First-principles data

We ran r²SCAN+DMFT at 600 K with a fixed double counting, paramagnetic on Cu3Au-type Pt3Mn (double counting: fixed, kelvin: 600) and found that its PM-state E_gap (DMFT) is 0.0 eV, its largest long-time local moment (z component, paramagnetic DMFT) is 3.91 μB and its maximum DMFT instantaneous local moment √⟨m_z²⟩ is 4.03 μB.